WGeTi (I4mm) by SevenNet-l3i5 (machine-learned potential) → volume 15.6 Å³/atom